TaGaO4 (space group No. 141), (110) slab, 4.5 Å film; r2SCAN+D3(BJ)+SOC; IP 8.38 eV
1T-PtSe2 (space group P-3m1), sheet, 1 layer; vdW-DF-cx; CBM depth below vacuum 4.45 eV
NbW3Se2S2Te4 (space group Pm); r2SCAN+rVV10 (remark: doubtful: it includes the strain energy of another functional's geometry); energy of mixing ΔE_mix (reference states: NbW3Se4Te4 and NbW3S4Te4, both in space group Pm) 0.516 meV atom⁻¹
Fe2Si (space group No. 164), (10-10) slab, 13.6 Å film; SevenNet-0 (machine-learned potential); surface energy σ 1.74 J/m²